{"compound": "W₂RuSi₃", "space_group": "P2₁2₁2₁", "method": "r²SCAN", "density [g/cm³]": 10.98, "energy above competing phases [meV/atom]": 98, "cohesive energy [eV/atom]": 6.32, "states at Fermi level [per eV per atom]": 0.43}
{"compound": "Cu8Cr4Ge7O24", "space_group": "P2/m", "method": "r2SCAN+U", "calculated band gap [eV]": 1.15}
{"compound": "Ti₂OSe₂", "space_group": "P1̄", "method": "r2SCAN+rVV10", "net moment [μB/atom]": 0.05}
{"compound": "cobalt(III) oxyhydroxide", "space_group": "Pmn2₁", "method": "HSE06", "calculated least direct gap [eV]": 3.84}
{"compound": "BiFe₂SbO₆", "space_group": "R3", "method": "r2SCAN+U", "energy of formation [eV/atom]": -1.52}
{"compound": "FeCo₃Rh₄Si₄", "space_group": "Pm", "system": "double counting: fixed, bands: r2scan, kelvin: 600", "method": "r2SCAN+DMFT at 600 K with a fixed double counting", "magnetic ions' share of the states at the poorer edge of the gap by DMFT, taken as 0 if there is no gap or a wide band sets it [%]": 0.00}
{"compound": "AgCu2AsS4", "space_group": "I-4", "method": "r2SCAN+rVV10", "volume [Å³/atom]": 19.3}
{"compound": "BaCuB2O5", "space_group": "C2", "method": "r2SCAN+U", "remark": "the magnetic order is undecided", "net moment [μB/atom]": 0.11}
{"compound": "Sr₂LaCoO₅", "space_group": "P2₁/m", "method": "r2SCAN+U", "largest atomic moment [μB]": 2.88, "magnetisation [T]": 0.00}
{"compound": "TaVGe₂", "space_group": "Pbam", "method": "r²SCAN", "net moment [μB/atom]": 0.02}
{"compound": "LiCuBe₄(100) slab", "space_group": "F4̄3m", "method": "r²SCAN", "surface energy [J/m2]": 2.17}
{"compound": "SrMnO2", "space_group": "Pnma", "method": "r2SCAN+U", "density [g/cm³]": 5.24}
{"compound": "LaMn2P4", "space_group": "I4/mmm", "system": "double counting: fixed, bands: pbesol, kelvin: 600", "method": "PBEsol+DMFT at 600 K with a fixed double counting, paramagnetic", "paramagnet's gap by DMFT [eV]": 0.0, "mass enhancement by DMFT": 1.88, "electronic heat capacity coefficient γ by DMFT, per formula unit [mJ/(mol K²)]": 39.5, "paramagnet's largest lasting local moment along one axis by DMFT [μB]": 0.89, "largest instantaneous local moment along one axis by DMFT [μB]": 2.09}
{"compound": "MnCo₄Ir₂B₅", "space_group": "P3̄m1", "method": "r²SCAN", "net moment [μB/atom]": 0.00}
{"compound": "HfRuB₂", "space_group": "Pnma", "system": "start: HSE06", "method": "G0W0@HSE06 with spin-orbit coupling", "margin of the class by G0W0 [eV]": 0.26, "inversion energy by G0W0 (negative if inverted) [eV]": 0.26}
{"compound": "Cr6Co3NiSi2C2", "space_group": "R-3m", "system": "double counting: fixed, bands: pbesol, kelvin: 600", "method": "PBEsol+DMFT at 600 K with a fixed double counting, paramagnetic", "paramagnet's gap by DMFT [eV]": 0.0, "mass enhancement by DMFT": 1.76, "electronic heat capacity coefficient γ by DMFT, per formula unit [mJ/(mol K²)]": 103.7, "paramagnet's largest lasting local moment along one axis by DMFT [μB]": 0.82, "largest instantaneous local moment along one axis by DMFT [μB]": 2.15}